Calculated properties

| formula | symmetry | functional | calculated E_g [eV] |
|---|---|---|---|
| IrPb2Tl2O6 | No. 2 | DFT-HSE06 | 0.67 |
| Tl2TeO3 | P21/c | DFT-HSE06 | 3.10 |